Computed values

formula & case & functional & remark & harmonic wavenumber (intensity-weighted mean) [cm-1] \\
\hline
OH-terminated α-cristobalite SiO2(101) with 4.9 single Si-OH groups per nm² & band of the umbrella of CH3 bonded to Si (3 modes per cell) at the reacting site before the step O-SiMe3* + GaMe3 → O-GaMe2* + SiMe4 (earlier: SiMe3(NMe2) binds at O-H and loses NMe2 as HNMe2), A_cell = 1.6 nm² & rev-vdW-DF2 & such values missed their lab check in r2SCAN+rVV10 & 1243 \\